First-principles data

According to r²SCAN+rVV10, the band of the bend of SiH bonded to three Si (2 modes per cell) at the reacting site after the step SbH3(g) → SbH2* + H* (at the two atoms of one dimer (bare Si and bare Si)) on clean Si(001)-2×1 (2.4 nm² cell) (remark: not checked against measurements; this method's intensities are noisy on Si and Ge, and weak ones by twofold or more; the product may have lower forms) has an IR intensity per cell with the field normal to the surface of 1.1 km/mol.

At the PBEsol level, the band of the antisymmetric Si-O stretch of O bonded to two Si (one mode per cell) at the reacting site after the step O-H* + Si(nPr)Cl3 → O-Si(nPr)Cl2* + HCl on α-cristobalite SiO2(101) with a single-silanol density of 4.9 nm⁻² (1.6 nm² cell) (remark: not checked against measurements; the product may have lower forms; rough, from few k-points) shows an IR intensity per cell summed over both in-plane directions of 7.5 km/mol.

According to rev-vdW-DF2, the band of the antisymmetric N-H stretch of weakly hydrogen-bonded NH2 bonded to Al (6 modes per cell) at the reacting site before the step N-H* + HfCl4 → N-HfCl3* + HCl on AlN(10-10), with one NH2 on each top Al and one H on each top N (0.9 nm² cell) (remark: not checked against measurements) has an IR intensity per cell with the field normal to the surface of 2.0 km/mol.

According to PBEsol, the band of the rock of NH2 bonded to Si (mixed with the bend of NH bonded to two Si; 7 modes per cell) at the reacting site before the step N-MoF5* + NH3 → N-MoF4(NH2)* + HF (earlier: MoF6 binds at N-H and loses F as HF; one surface proton had also moved) on β-Si3N4(0001) with NH2 and NH coverages of 6.0 and 6.0 nm⁻² (1.5 nm² cell) (remark: not checked against measurements; less sure, as it couples to atoms that were held; rough, from few k-points) has an IR intensity per cell summed over both in-plane directions of 730 km/mol.